Formula; Functional; Remark; Result
non-crystalline CoCrB (atomic ratio Co:Cr:B = 75:5:20); r2SCAN; a learned potential made the glass; density 8.22 g/cm³
Ca–O–Al–Si glass (10.3 at.% Ca, 62.1 at.% O, 6.9 at.% Al and 20.7 at.% Si); r²SCAN+rVV10; a learned potential made the glass; density 2.70 g/cm³
Al–Si–O glass (26 at.% Al, 11.7 at.% Si and 62.3 at.% O); a learned potential; -; "density 2.697 g/cm³; number density 80.159 atoms/nm³; mean coordination of the cations 4.300"
GeTeSe glass (atomic ratio Ge:Te:Se = 33:39:28); r²SCAN+rVV10; a learned potential made the glass; density 4.99 g/cm³